Zr2Co3Ru in R-3m | DFT-r2SCAN | site moments (Zr): -0.32 μB | site moments (Co): 1.56 μB | site moments (Ru): 0.51 μB
NaUZrSe4 in Imma | r²SCAN+rVV10 | site moments (U): 2.45 μB | site moments (Zr): 0.20 μB
Ca2CeNbO6 in Pc | r²SCAN+U | site moments (Ce): 0.94 μB
KAmSe4 in P4/nbm | r²SCAN+rVV10 | site moments (Am): 6.12 μB | site moments (Se): -0.06 μB
CuV2F12 in P-1 | r²SCAN+U+rVV10 | site moments (Cu): 0.82 μB
Nb6MnSn in Pm-3 | DFT-r2SCAN | site moments (Nb): -0.22 μB | site moments (Mn): 3.45 μB
CoFeAlO4 in P41 | r²SCAN+U | site moments (Co): 2.63 μB | site moments (Fe): 4.00 μB
PaZr4S8 in R-3m | DFT-r2SCAN | site moments (Pa): 0.31 μB